DFT-PBEsol run on Ge2Sb2Te5 (space group No. 8), biaxially strained by -1% in the (001) plane finished: strain energy = 2.045 meV atom⁻¹, mean in-plane normal stress in the tension-positive convention = -1.090 GPa
DFT-PBEsol run on β-Ga2O3 (space group C2/m), +1.5% uniaxial strain along [100] finished: strain energy = 0.948 meV atom⁻¹, uniaxial stress σ (positive in tension) = 2.118 GPa
CHGNet 0.3.0 (machine-learned potential) run on anatase TiO2, (100)-plane biaxial strain: +1.6%, cell clamped out of plane finished: strain energy = 6.020 meV atom⁻¹, mean in-plane normal stress in the tension-positive convention = 5.212 GPa
PET-OMat-S (machine-learned potential) run on AgFeGa4Se8 (space group No. 5), [010]–[100] shear strain: +4.5% finished: strain energy = 3.777 meV atom⁻¹, shear stress = 1.056 GPa
SevenNet-0 (machine-learned potential) run on ordered PtNiGe0.25Si1.75 (space group No. 6), biaxially strained by -2.4% in the (001) plane finished: strain energy = 9.908 meV atom⁻¹, mean in-plane normal stress in the tension-positive convention = -4.829 GPa
vdW-DF2 run on YScInN3 (space group No. 156), [11-20]–[1-100] shear strain: +3% finished: strain energy = 3.824 meV atom⁻¹, shear stress = 2.918 GPa
SevenNet-l3i5 (machine-learned potential) run on SnSi5C6 (space group P3m1), -1.5% uniaxial strain along [0001] finished: strain energy = 3.204 meV atom⁻¹, uniaxial stress σ (positive in tension) = -6.016 GPa
SevenNet-0 (machine-learned potential) run on 4H-ZnSe, biaxially strained by +2.4% in the (0001) plane finished: strain energy = 8.996 meV atom⁻¹, mean in-plane normal stress in the tension-positive convention = 2.453 GPa
DFT-PBE run on ScAlO3 (space group No. 155), biaxially strained by +2% in the (0001) plane finished: strain energy = 10.09 meV atom⁻¹, mean in-plane normal stress in the tension-positive convention = 7.940 GPa
rev-vdW-DF2 run on ordered TaAs0.5P0.5 (space group No. 44), uniaxial strain ε = +4.5% along [010] finished: strain energy = 20.80 meV atom⁻¹, uniaxial stress σ (positive in tension) = 9.072 GPa
PET-MAD-S 1.6+D3(BJ) (machine-learned potential) run on bromargyrite (AgBr), biaxially strained by -0.5% in the (111) plane finished: strain energy = 0.010 meV atom⁻¹, mean in-plane normal stress in the tension-positive convention = -0.061 GPa
MACE-MPA-0 (machine-learned potential) run on Ni3Fe (space group No. 166), uniaxial strain ε = -2% along [11-20] finished: strain energy = 3.522 meV atom⁻¹, uniaxial stress σ (positive in tension) = -5.279 GPa